Ru-site Co at the commensurate RuAl(110)/TaN(0001) heterointerface, with TaN in the WC structure type and Ta-terminated (solute at its lowest-energy site, one per 1.51 nm², with TaN strained 1.6% and -0.5% to fit a 6:10 surface-cell match at 24.7° rotation) was studied in r2SCAN (remark: an idealized interface, with no sites tried inside the TaN), where its nearest Al neighbor distance of the Co solute equals 2.37 angstrom, its nearest Ru neighbor distance of the Co solute equals 2.82 angstrom, its Bader charge on the Co solute atom equals -1.41 e, its atomic magnetic moment of the Co solute, Hirshfeld partitioning equals 0.47 μB and its Voronoi volume VV of solute Co equals 12.7 Å3.
Within HSE06, the complex formed by Mo on the W site and P on the Se site in 2H-tungsten diselenide (P63/mmc) (2H polytype, at the measured lattice, charge 0, Cs symmetry, local vibrational mode: the 2nd highest of 3, mainly a stretch of W-P) is found to have a harmonic frequency of 364 cm⁻¹.
gaseous As(iPr)3 (name: triisopropylarsine) was studied in binary-encounter-Bethe (BEB) theory on G0W0 levels//ωB97X-D3(BJ) (remark: not checked against measurements), where its total ionization cross section at an incident electron energy of 10 eV equals 0.570 Å², its total ionization cross section at an incident electron energy of 12 eV equals 1.67 Å², its total ionization cross section at an incident electron energy of 15 eV equals 5.07 Å², its total ionization cross section at an incident electron energy of 20 eV equals 12.4 Å², its total ionization cross section at an incident electron energy of 30 eV equals 22.8 Å² and its total ionization cross section at an incident electron energy of 50 eV equals 30.7 Å².
Within PBEsol on HSE06 geometries, Al on the Si site in zircon-type ZrSiO4 (charge +1, spin 1, about C2 symmetry, nucleus: O with 1 Si at 1.63 Å and 2 Zr at 2.15 to 2.28 Å, 2.78 Å from the atom with the most spin, mean of 2 alike) (remark: a lower, rearranged state exists; not a gapped ground state in this method) is found to have a ¹⁷O Fermi contact term of -1.09 MHz, a ¹⁷O dipolar hyperfine coupling T (A∥ = a_iso + 2T) of -3.08 MHz, a nuclear quadrupole coupling constant of ¹⁷O of -2.24 MHz and a net unpaired spin inside the atomic Voronoi polyhedron of 0.039 electrons.